BEEF-vdW gives a neutral vacancy on the titanium sublattice (V$_{\mathrm{Ti}}$) (site 1 of 2) in tetragonal ordered Zr$_{0.2}$Ti$_{0.8}$Fe (space group No. 123) (pure-element reservoirs, 40-atom supercell) (remark: doubtful: it includes the strain energy of another functional's geometry) a defect formation energy of 3.95 eV.

rev-vdW-DF2 predicts that a neutral B vacancy in Ba3Rh7B2 (space group C2/m) (36-atom cell, from the pure elements) (remark: doubtful: it includes the strain energy of another functional's geometry) has a defect formation energy of 2.49 eV.

rev-vdW-DF2 predicts that a neutral vacancy on the iridium sublattice (V$_{\mathrm{Ir}}$) (site 1 of 3) in orthorhombic Ca$_{2}$Ir$_{5}$B$_{4}$ (space group No. 69) (pure-element reservoirs, 44-atom supercell) (remark: doubtful: it includes the strain energy of another functional's geometry) has a defect formation energy of 3.06 eV.

GGA-PBEsol predicts that a neutral vacancy on the aluminum sublattice (V$_{\mathrm{Al}}$) in tetragonal TiNbAl$_{2}$ (space group No. 123) (pure-element reservoirs, 32-atom supercell) has a defect formation energy of 2.84 eV.

GGA-PBEsol predicts that a neutral vacancy on the nickel sublattice (V$_{\mathrm{Ni}}$) (14-fold site) in monoclinic YCo$_{4}$Ni$_{8}$ (space group No. 12) (pure-element reservoirs, 26-atom supercell) has a defect formation energy of 1.68 eV.

r2SCAN+D3(BJ)-ATM gives a neutral vacancy on the nitrogen sublattice (V$_{\mathrm{N}}$) in monoclinic Sr$_{2}$N$_{2}$Cl (space group No. 15) (pure-element reservoirs, 30-atom supercell) a defect formation energy of 0.58 eV.

MACE-MPA-0 (machine-learned potential) predicts that a neutral tellurium-on-tin antisite (Te$_{\mathrm{Sn}}$) in monoclinic La$_{4}$SnPTe$_{2}$ (space group No. 10) (pure-element reservoirs, 32-atom supercell) has a defect formation energy of -1.89 eV.

PET-OMat-S (machine-learned potential) predicts that a neutral vacancy on the tellurium sublattice (V$_{\mathrm{Te}}$) (site 2 of 6) in monoclinic Ge$_{3}$BiGaTe$_{6}$ (space group No. 8) (pure-element reservoirs, 33-atom supercell) (remark: doubtful: it includes the strain energy of another functional's geometry) has a defect formation energy of 0.75 eV.

PET-OMat-S (machine-learned potential) predicts that a neutral Ni-on-Mn antisite in MnNi3 (space group I4/mmm) (32-atom cell, Mn-rich) (remark: not the ground state) has a defect formation energy of 0.45 eV.

SevenNet-l3i5 (machine-learned potential) predicts that the neutral hydrogen interstitial (H$_{\mathrm{i}}$) in cubic CuGa$_{5}$O$_{8}$ (space group No. 216) (pure-element reservoirs, 28-atom supercell) has a defect formation energy of 0.62 eV.

PBEsol+D3(BJ) gives a neutral indium-on-aluminum antisite (In$_{\mathrm{Al}}$) in orthorhombic In$_{2}$AlP$_{3}$ (space group No. 20) (pure-element reservoirs, 24-atom supercell) (remark: doubtful: it includes the strain energy of another functional's geometry) a defect formation energy of 0.72 eV.

optB88-vdW predicts that a neutral gold interstitial (Au$_{\mathrm{i}}$) in monoclinic Sr$_{2}$Au$_{2}$Ge$_{3}$ (space group No. 11) (pure-element reservoirs, 28-atom supercell) (remark: doubtful: it includes the strain energy of another functional's geometry) has a defect formation energy of 1.17 eV.

r²SCAN gives a neutral magnesium-on-zinc antisite (Mg$_{\mathrm{Zn}}$) (site 1 of 4) in trigonal MgHgZn$_{4}$S$_{6}$ (space group No. 156) (pure-element reservoirs, 36-atom supercell) a defect formation energy of -1.34 eV.

MACE-MPA-0+D3(BJ) (machine-learned potential) predicts that a neutral vacancy on the tellurium sublattice (V$_{\mathrm{Te}}$) (site 1 of 3) in orthorhombic ordered ZnS$_{0.125}$Se$_{0.125}$Te$_{0.75}$ (space group No. 25) (pure-element reservoirs, 32-atom supercell) has a defect formation energy of 3.16 eV.

r²SCAN predicts that a neutral selenium-on-tellurium antisite (Se$_{\mathrm{Te}}$) (site 5 of 6) in rhombohedral Zn$_{7}$SeTe$_{6}$ (space group No. 160) (pure-element reservoirs, 42-atom supercell) has a defect formation energy of -0.45 eV.

GGA-PBEsol predicts that a neutral vacancy on the chromium sublattice (V$_{\mathrm{Cr}}$) (6-fold site) in tetragonal MgCr$_{5}$S$_{8}$ (space group No. 119) (pure-element reservoirs, 28-atom supercell) has a defect formation energy of 2.39 eV.

BEEF-vdW predicts that a neutral indium-on-gallium antisite (In$_{\mathrm{Ga}}$) in tetragonal In$_{2}$GaAsSb$_{2}$ (space group No. 115) (pure-element reservoirs, 24-atom supercell) (remark: doubtful: it includes the strain energy of another functional's geometry) has a defect formation energy of 0.38 eV.

HSE06 gives a neutral vacancy on the platinum sublattice (V$_{\mathrm{Pt}}$) (10-fold site) in hexagonal LaPt$_{4}$Zn$_{6}$ (space group No. 187) (pure-element reservoirs, 33-atom supercell) (remark: doubtful: it includes the strain energy of another functional's geometry) a defect formation energy of 2.06 eV.

r2SCAN+SOC predicts that a neutral silver-on-arsenic antisite (Ag$_{\mathrm{As}}$) (4-fold site) in tetragonal Ba$_{2}$Ag$_{4}$BiAs$_{3}$ (space group No. 115) (pure-element reservoirs, 30-atom supercell) (remark: doubtful: it includes the strain energy of another functional's geometry) has a defect formation energy of 0.17 eV.

r²SCAN predicts that the neutral nitrogen interstitial (N$_{\mathrm{i}}$) in rhombohedral BaPd$_{2}$Bi$_{3}$ (space group No. 166) (pure-element reservoirs, 24-atom supercell) has a defect formation energy of 3.39 eV.

r²SCAN predicts that a neutral vacancy on the titanium sublattice (V$_{\mathrm{Ti}}$) (site 2 of 2) in hexagonal ordered Ti$_{2}$Ga$_{0.5}$Al$_{0.5}$N (space group No. 187) (pure-element reservoirs, 32-atom supercell) has a defect formation energy of 3.37 eV.

PET-OMat-S (machine-learned potential) gives a neutral vacancy on the silicon sublattice (V$_{\mathrm{Si}}$) (next to 6 Ni, 1 Ru and 6 Si) in rhombohedral RuNi$_{3}$Si$_{4}$ (space group No. 146) (pure-element reservoirs, 32-atom supercell) a defect formation energy of 0.20 eV.

GGA-PBEsol predicts that a neutral Co-on-Au antisite in V2Co2Au (space group P4/mbm) (30-atom cell, from the pure elements) has a defect formation energy of 0.38 eV.

GGA-PBEsol gives a neutral O interstitial in Zr2Ti3C5 (space group R-3m) (40-atom cell, from the pure elements) a defect formation energy of 0.92 eV.